Calculated properties

1. rhombohedral Au₁₀SbAs (R32, No. 155): PBE D(E) averaged from about 0.4 eV below to about 0.4 eV above EF 0.329 states/eV per atom
2. monoclinic AlGa₃As₄ (Cm, No. 8): LDA lattice constant a 14.78 angstrom, cell parameter along the b axis 3.973 angstrom, length of lattice vector c 6.873 angstrom, ρ_calc 4.980 g cm⁻³, mean nearest-neighbour distance 2.435 angstrom, conventional-cell β 117.7 deg
3. tetragonal Ag₂NiSn(1 0 0) surface (P4/nmm, No. 129), 8.3 Å slab: PBEsol mean nearest-neighbour distance 2.631 angstrom, slab thickness d between the centres of the outermost atoms 6.713 angstrom, shortest interatomic distance d_min 2.507 angstrom
4. NbW2Mo3 (Amm2), (010) surface, 9.0 Å film: PBEsol (remark: doubtful: it includes the strain energy of another functional's geometry) surface energy σ 3.3 J/m^2
5. monoclinic CoNiGeSi(0 1 0) surface (P2₁/m, No. 11), 9.7 Å slab: PBE work function 4.4 eV
6. tetragonal B₂PN (P4̄m2, No. 115): PBE E_mix (ref. BN and BP, both F4̄3m) 528.3 meV per atom
7. Hf2Zr2CN3 (R-3m): PBEsol D(E) averaged from about 0.4 eV below to about 0.4 eV above EF 0.252 states/eV per atom
8. β-Ti₃Au: LDA D(E) averaged from about 0.4 eV below to about 0.4 eV above EF 1.161 states/eV per atom